Calculated properties

When rammelsbergite (NiAs2) (Pnnm) is calculated with r2SCAN meta-GGA, the rigidity modulus is 67.5 GPa, the elastic modulus is 172 GPa, the transverse contraction ratio is 0.27, the mass density is 7.10 g/cc, the modulus of hydrostatic compression is 124 GPa and the universal elastic anisotropy index is 1.0. In the lab, it shows a density of 6.97 g/cm³ (rammelsbergite).